formula & functional & remark & E_m of the W–vacancy complex on Rh sites, ∥ [1-10] [eV] & E_m of the W–vacancy complex on Rh sites, ∥ [11-2] [eV] \\
\hline
tungsten diffusing along a symmetric Σ3 (111)[1-10] tilt boundary in FCC rhodium & r2SCAN meta-GGA & this method missed its lab check & 2.24 & 2.24 \\